| Crystal | Symmetry | System | Theory | DOS near E<sub>F</sub> (about ±0.2 eV) [states/eV per atom] |
|---|---|---|---|---|
| In<sub>2</sub>Sc<sub>3</sub>Mg | - | (110)-cut slab, thickness t ≈ 8 Å | HSE06 | 0.816 |
| Mg<sub>2</sub>Sr<sub>3</sub>Ba<sub>3</sub> | Immm, #71 | - | r2SCAN | 1.088 |